First-principles data

a Ga dangling bond (backed by three N) after S addition, near the interface of Si₃N₄ on the polar faces of GaN (0.6 Å into the GaN from interface 1, the Ga face, (0001), of GaN against Si3N4) was studied in TASK (remark: one site in one model; a metastable level in HSE06; a lower structure may be missing; the passivant also bonds to other atoms; the same calculation in HSE06 missed its lab check), where its transition level above valence band of GaN (0/-1) equals 1.00 eV.

Within TASK, a Ga dangling bond (backed by three N) with added S near the interface of SiO2 on the polar faces of GaN (0.7 Å into the GaN from interface 1, the Ga face, (0001), of GaN against SiO2) (remark: one site in one model; a lower structure may be missing; the passivant also bonds to other atoms; the same calculation in HSE06 missed its lab check) is found to have a transition level above valence band of GaN (+1/-1) of 1.22 eV.

Within r2SCAN, V_Ga + H near the Al₂O₃/GaN(0001) interface (0.8 Å into the GaN from interface 1, the Ga face, (0001), of GaN against Al2O3) (remark: one site in one model; the same calculation in HSE06 missed its lab check) is found to have a transition level above valence band of GaN (-1/-2) of 1.26 eV.

an H interstitial near the interface of pseudomorphic Al₀.₅Ga₀.₅N with GaN(0001) (0.1 Å into the Al0.5Ga0.5N from interface 2, the N face, (000-1), of GaN against Al0.5Ga0.5N, bonded to 1 Ga + 1 N at charge +1, bonded to 2 Al + 1 Ga at charge -1) was studied in HSE06 (remark: one site in one model; a metastable level; this method missed its lab check), where its transition level above valence band of GaN (0/-1) equals 1.78 eV, its transition level below conduction band of GaN (0/-1) equals 1.43 eV, its transition level above valence band of Al0.5Ga0.5N (0/-1) equals 2.12 eV and its transition level below conduction band of Al0.5Ga0.5N (0/-1) equals 2.03 eV.